We ran SCAN on Ga2AlIn3P6 [No. 157] and found that its formation energy is -0.4 eV per atom. We ran PBE on In3NPAs [No. 156] and found that its formation energy is 0.0 eV per atom. When ordered Mg0.25Zn0.5Hg0.25Se [No. 25] (under biaxial strain of +1% in the (001) plane) is calculated with r2SCAN, the strain energy E_s is 0.852 meV atom⁻¹ and the average in-plane normal stress (+ tensile, − compressive) is 0.585 GPa. In experiments on unstrained NiBi (NiAs type, P63/mmc), a = 4.078, c = 5.371 Å. When NiAs-type NiBi [P63/mmc] (-0.8% biaxial strain in the (11-20) plane) is calculated with PBEsol, the unit-cell parameter a is 4.090 Å, the unit-cell parameter c is 5.128 Å, the mass per unit volume is 11.87 g/cm³, the mean nearest-neighbor separation is 2.625 Å, the shortest Ni–neighbor distance in the first coordination shell is 2.564 Å and the longest Ni–neighbour distance in the first coordination sphere is 2.700 Å. When Be3GaPBi2 [No. 187] is calculated with PBEsol, the density of states N(E) averaged over approximately E_F ± 0.2 eV is 0.262 states/eV per atom. We ran r2SCAN+D3(BJ) on ordered MoS0.5SeTe0.5 [No. 11] and found that its calculated minimum direct band gap is 1.368 eV. We ran PBE on HgBa2Ca2Cu3O8 [P4/mmm] (+1% biaxial strain in the (001) plane) and found that its cell volume per atom is 16 Å³ per atom. We ran PBE on ordered Sn0.5Ge0.5C7 [No. 115] (under biaxial strain of -1% in the (001) plane) (remark: without LO-TO splitting) and found that its highest Γ-point phonon frequency is 1201 1/cm. We ran PBEsol on IrLaSi3 [No. 107] (under biaxial strain of -2% in the (001) plane) and found that its density of states N(E) averaged over approximately E_F ± 0.2 eV is 0.309 states/eV per atom, its strain energy E_s is 10.61 meV atom⁻¹ and its average in-plane normal stress (+ tensile, − compressive) is -4.932 GPa. When ordered Sn0.5Ge0.25Si0.25Te2 [No. 111] is calculated with LDA, the formation energy is 0.1 eV per atom. We ran PBEsol on Cs2AgYCl6 [Fm-3m] (+2% biaxial strain in the (001) plane, other dimensions held) and found that its mean nearest-neighbor separation is 2.858 Å, its shortest Cl–neighbor distance in the first coordination shell is 2.622 Å and its longest Cl–neighbour distance in the first coordination sphere is 2.763 Å. We ran LDA on HfGeO4 [No. 65] (under biaxial strain of +2% in the (001) plane) and found that its conduction-band effective mass is 0.35 mₑ.